{"formula": "trigonal CuCo3O4", "sg": "P-3m1, no. 164", "xc": "r2SCAN+U", "formation energy per atom [eV atom⁻¹]": -1.07}
{"formula": "orthorhombic CaHgGe", "sg": "Pnma, no. 62", "xc": "r2SCAN+rVV10", "total magnetic moment per atom [μ_B/atom]": 0.00}